compound; space group; case; theory; magnetic moment [μB per atom]; expt.
GdRu2B2; Fddd; -; LDA+U; 1.41; -
MnCu2Al Heusler alloy; Fm-3m; -; DFT-PBEsol; 0.86; saturation moment per atom 1.03 μB (Heusler, 0 K)
(100)-oriented TaCo3 surface; I4/mmm; 3.6 Å slab; DFT-PBEsol; 0.67; -
MnGaSn; -; (001) film, about 12 Å thick, with In for the outermost Sn; HISS; 1.31; -